Simulation summary

Calculations on a C_i-Al_C pair in cubic diamond (carbon) (charge -2, Cs symmetry, local vibrational mode: the 2nd highest of 5 found about its light atoms) with HSE06 at r2SCAN's lattice (remark: the defect has a further local mode, which wasn't calculated) yield a mode frequency (harmonic) of 1629 1/cm.